Within r2SCAN+rVV10, the reaction Ti-O + H2O → Ti-OH + H-O of one molecule with one Ti-O bond in a-TiSi2O6 (at one 2.18 Å bond picked for a low transition state and for a low product, with the attacked Ti bonded to 6 O, and the leaving O to 3 Ti at angles of 92° and 98° to the bond, with the molecule beside it, before it reacts) (remark: a learned potential made the glass; other bonds change too) is found to have a distance from the attacked Ti to the leaving O of 3.46 Å, a distance from the attacked Ti to the molecule's O of 2.42 Å, a distance from the molecule's O to the transferred H of 0.99 Å and a distance from the leaving O to the transferred H of 2.52 Å.
Within r2SCAN+rVV10, the reaction Ti-O + NH3 → Ti-NH2 + H-O of one molecule with one Ti-O bond in amorphous TiO2 (at one 2.02 Å bond picked as typical, with the attacked Ti bonded to 6 O, and the leaving O to 3 Ti at angles of 109° and 129° to the bond, with the molecule beside it, before it reacts) (remark: a learned potential made the glass; other bonds change too) is found to have a distance from the attacked Ti to the leaving O of 2.89 Å, a distance from the attacked Ti to the molecule's N of 2.10 Å, a distance from the molecule's N to the transferred H of 1.02 Å and a distance from the leaving O to the transferred H of 2.44 Å.